DFT results

With ωB97M-V/SMD//B3LYP-D4, we obtain for the oxidative reaction of the HO₂⁻ ion with the Ge–Ge linkage of GeH(GeH₃)₂–GeH₃ (a molecular model of germanium) in aqueous medium (3 further explicit waters, etchant at 1 mol/L, one-step oxidation) (remark: this method missed its lab check) a relative electronic energy of the pre-reactive complex (separated reactants set to zero) of -29.0 kJ/mol, an electronic energy of the transition state relative to the separated reactants (2 Ge-O bonds form, Ge-Ge breaks and O-O breaks) of 66.2 kJ/mol and a product complex (PC) electronic energy relative to infinitely separated reactants of -370.0 kJ/mol.

Calculations on the gas-phase dissociative electron attachment e⁻ + AlCl2(NHtBu) → AlCl(NHtBu)⁻ + Cl with ωB97M-V//ωB97X-D3(BJ) (remark: not checked against measurements) yield a reaction threshold energy from thermochemistry at 0 K of 3.35 eV.

With PBE0-D3(BJ)//ωB97X-D3(BJ), we obtain for gaseous AlMe(NiPr2) (name: (diisopropylamido)(methyl)aluminium) (remark: not checked against measurements) a vertical ionization potential of 6.86 eV, an adiabatic ionization energy of 5.51 eV, an electron affinity (vertical) of 0.52 eV, an EA (adiabatic) of 0.87 eV and an anion vertical electron detachment energy (VEDE) of 1.16 eV.

With DFT-r2SCAN, we obtain for a Zn atom (bonded to 5 O at 1.95 to 2.36 Å) in a-InGaZnO (In:Ga:Zn = 1:3:6) (defect-free, quenched sample 2) (remark: such values missed their lab check; a learned potential made the glass) a ⁶⁷Zn quadrupole coupling constant (C_Q) of 18.4 MHz and a quadrupolar asymmetry parameter η_Q of 0.84.